DFT results

At the LAK on r²SCAN geometries level, an O atom (bonded to 1 In, 1 Ga and 2 Zn; 2.82 Å from the defect) at an O vacancy holding one H (charge +1; as H on metal; the missing O was bonded to 2 In, 1 Ga and 1 Zn; nearest metals In at 2.0 Å, Zn at 2.1 Å, Ga at 2.2 Å, In at 2.8 Å and Zn at 3.2 Å) in non-crystalline InGaZnO4 (remark: such values missed their lab check; a learned potential made the glass; the sign means little, as η is near 1) shows a quadrupole coupling C_Q of ¹⁷O of -2.48 MHz.